formula & symmetry & system & theory & remark & result \\
\hline
Bi + Bi system (two neutral atoms in free space) & - & lowest-energy state found, separate α and β spatial orbitals & scalar-relativistic r2SCAN & - & mean-square total spin ⟨S²⟩ at a distance of 1 Å 0.00; mean-square total spin ⟨S²⟩ at a distance of 1.1 Å 0.00; mean-square total spin ⟨S²⟩ at a distance of 1.2 Å 0.00; mean-square total spin ⟨S²⟩ at a distance of 1.3 Å 0.00; mean-square total spin ⟨S²⟩ at a distance of 1.4 Å 0.00; mean-square total spin ⟨S²⟩ at a distance of 1.5 Å 0.00 \\
Na2In & #20 & crystal structure from r2SCAN, cell edges a, c, b in order of increasing length & r2SCAN+SOC & its Fermi surface is small, so slight doping could change this greatly & ballistic conductance per unit area across the (001) plane 0.0257 ×10¹⁵ S/m²; ballistic conductance per unit area across the (100) plane 0.0255 ×10¹⁵ S/m²; ballistic conductance per unit area across the (010) plane 0.0206 ×10¹⁵ S/m²; ballistic conductance per unit area across the (110) plane 0.0242 ×10¹⁵ S/m²; ballistic conductance per unit area across the (101) plane 0.0259 ×10¹⁵ S/m²; ballistic conductance per unit area across the (011) plane 0.0253 ×10¹⁵ S/m² \\